Calculated properties

compound	symmetry	method	refractive index in HSE06	birefringence in HSE06
cubic Cs₂TlYI₆	Fm3̄m	HSE06, on the structure from HSEsol, of the electrons alone, at long wavelengths	1.895	0.000
tetragonal TlCu(CN)₂	P4/mmm	HSE06, on the structure from r2SCAN, of the electrons alone, at long wavelengths	1.833	0.273
chalcopyrite CuBSe₂	-	HSE06, on the structure from HSEsol, of the electrons alone, at long wavelengths	2.793	0.031
orthorhombic InS	Pnnm	HSE06, on the structure from r2SCAN, of the electrons alone, at long wavelengths	2.735	0.425